First-principles data

- cubic In2Ge2O7 (Fd-3m), gap: HSE06, wavelength: 589, thickness: 500: an independent-particle absorption spectrum (r²SCAN, shifted to HSE06's gap) calculated absorption onset relative to the band gap 0.90 eV, real refractive index (589 nm) 2.02, Δn at 589 nm 0.000